CaC6 [P63/mmc], Zr substituting for Ca, 1 in 8; HISS+SOC; D(E) averaged from about 0.4 eV below to about 0.4 eV above E$_{F}$: 0.146 states/eV per atom
K$_{2}$PbHfSe$_{4}$ [P2/m, no. 10], point defect Nb$_\text{Hf}$, 1/4 substitution; HSE06; calculated widest band gap in the vicinity of the Fermi level: 1.090 eV; calculated HOMO-LUMO gap: 1.090 eV; net spin magnetisation per cell: 1 μ_B; largest local spin magnetic moment μ$_{spin}$: 0.814 μ_B
CuSnBiTe$_{3}$ [P2$_{1}$/m, no. 11], (100)-oriented surface, 9.0 Å thick film; BEEF-vdW (remark: doubtful: it includes the strain energy of another functional's geometry); surface formation energy: 0.29 J/m2
Ru$_{5}$Pt$_{2}$ [Immm, no. 71], (010)-oriented surface, 7.6 Å thick film; HSE06 (remark: doubtful: it includes the strain energy of another functional's geometry); surface formation energy: 2.92 J/m2
SrAu$_{2}$SnSe$_{4}$ [I222, no. 23]; OFR2; calculated band gap: 0.54 eV
LuAgSn [P31m, no. 157], point defect Bi$_\text{Sn}$ (next to 3 Ag and 6 Lu), 1/9 substitution; r2SCAN; lattice parameter a: 7.266 Å; unit-cell edge length c: 4.463 Å; average of the 9 shortest interatomic distances from the doping site: 3.071 Å; ΔV$_{atom}$/V$_{atom}$: 0.717 %
FeMnPtPd2Ni3 [Pm]; r2SCAN+rVV10; magnetization M: 1.28 μ_B/atom
TaNb2Al [P4/mmm], Zr substituting for Ta, 1 in 8; r2SCAN; D(E) averaged from about 0.4 eV below to about 0.4 eV above E$_{F}$: 0.675 states/eV per atom
Ca2PdAu [P21/m], (010) surface, 6.7 Å film; WC; workfunction: 2.73 eV
PdZn$_{5}$ [Amm2, no. 38]; PET-OMat-S (machine-learned potential); E$_{form}$: -0.21 eV/atom
La$_{2}$Ni$_{4}$AgSi$_{3}$ [P$\bar{4}$m2, no. 115], neutral point defect Si$_\text{Ni}$ (site 2 of 3), 30-atom host supercell, chemical potentials taken from the elemental phases; r2SCAN; energy of formation: 0.44 eV
IrCo$_{2}$NiGa$_{4}$ [R$\bar{3}$m, no. 166]; r2SCAN; volume per atom: 12.5 Å³ per atom
Ta$_{4}$WMo [P4/mmm, no. 123], (110)-oriented surface, 9.1 Å thick film; HSE06; D(E) averaged from about 0.2 eV below to about 0.2 eV above E$_{F}$: 0.650 states/eV per atom
InAlS$_{3}$ [R3c, no. 161]; WC (remark: doubtful: it includes the strain energy of another functional's geometry); E$_{form}$: -0.83 eV/atom
ZrRuAl [Cmcm], neutral Ru vacancy, 36-atom cell, from the pure elements; r2SCAN-L (remark: doubtful: it includes the strain energy of another functional's geometry); energy of formation: 2.25 eV
Ge3Bi2Te6 [Cm], Se substituting for Te (site 4 of 6), 1 in 18; HSE06; D(E) averaged from about 0.4 eV below to about 0.4 eV above E$_{F}$: 0.147 states/eV per atom